Simulation summary

Q: What does r²SCAN+rVV10 give for Hf2Sn2S3Te3Se2 [Pm] (remark: doubtful: it includes the strain energy of another functional's geometry)?
A: The mixing enthalpy with respect to Pm Hf2Sn2S3Se5 and Pm Hf2Sn2S3Te5 is 8.569 meV per atom.